DFT results

With DFT-r2SCAN, we obtain for a (0 0 1)-oriented surface of orthorhombic Er2Ni2In (space group Cmmm) (top layer a half layer of Er, then Ni2In) a γ_surf of 1.6 J m⁻².
With DFT-r2SCAN, we obtain for the (001) surface of CaCoN (space group P42/mmc) (ending in half a plane of Ca over CoN) (remark: The ionisation energy lies outside the usual range, so it may be wrong) a γ_surf of 1.4 J m⁻².
With DFT-r2SCAN, we obtain for a (-1 1 3)-oriented surface of triclinic K4SnO4 (space group P-1) (top layer O, then K) a γ_surf of 0.6 J m⁻².
With r2SCAN+rVV10, we obtain for a (0 0 1)-oriented surface of triclinic Rb2AgAsS4 (space group P-1) (top layer Ag, then 2 S) a γ_surf of 0.4 J m⁻².
Calculations on a (1 0 1)-oriented surface of orthorhombic GdTi2O5 (space group Pbam) (top layer Ti, then GdO2, pattern: 1 of 2 that end so) with r2SCAN+U yield a γ_surf of 1.2 J m⁻².
With r2SCAN+rVV10, we obtain for a (0 0 1)-oriented surface of monoclinic NaInI4 (space group P21/c) (top layer I, then I and Na) a γ_surf of 0.1 J m⁻².
With r2SCAN+rVV10, we obtain for a (1 1 0)-oriented surface of orthorhombic Sr5As4 (space group Cmce) (top layer a half layer of Sr, then Sr and As) a γ_surf of 0.8 J m⁻².
Calculations on a (11-22)-oriented surface of trigonal SrPdWO6 (space group P312) (top layer O, then 2 O) with DFT-r2SCAN yield a γ_surf of 1.0 J m⁻².
Calculations on a (2 1 -1)-oriented surface of monoclinic Y2BiO5 (space group P21/c) (top layer a half layer of Y, then 2 O (out of YO2), Bi (out of YBi), 2 O (out of YO2), O, Bi, Y (out of YO2), 2 O, Y (out of YBi), Y (out of YO2), 2 O, O, a half layer of Y and O) with DFT-r2SCAN yield a γ_surf of 1.1 J m⁻².
Calculations on a (0 1 0)-oriented surface of monoclinic BaYF5 (space group C2/c) (top layer 2 F, then Ba) with DFT-r2SCAN yield a γ_surf of 0.5 J m⁻².
Calculations on the (110) surface of Co2VGa (space group Fm-3m) (ending in Co2VGa over Co2VGa) with DFT-r2SCAN yield a γ_surf of 2.5 J m⁻².
Calculations on the (10-10) surface of Ba3Cr2MoO9 (space group P63/mmc) (ending in 2 O over Ba2Cr2O2) with r2SCAN+U yield a γ_surf of 1.3 J m⁻².
With DFT-r2SCAN, we obtain for a (1 1 -1)-oriented surface of monoclinic Pt3Ge (space group C2/m) (top layer Pt, then PtGe) a γ_surf of 1.4 J m⁻².
With r2SCAN+rVV10, we obtain for a (1 0 1)-oriented surface of orthorhombic Sb2Se3 (top layer Se, then Se) a γ_surf of 0.2 J m⁻².
Calculations on the (101) surface of MgCo2B2 (space group I4/mmm) (ending in half a plane of Mg over Co) with DFT-r2SCAN yield a γ_surf of 2.8 J m⁻².
Calculations on a (1 0 1)-oriented surface of fct CoPt (top layer CoPt, then CoPt) with DFT-r2SCAN yield a γ_surf of 1.8 J m⁻².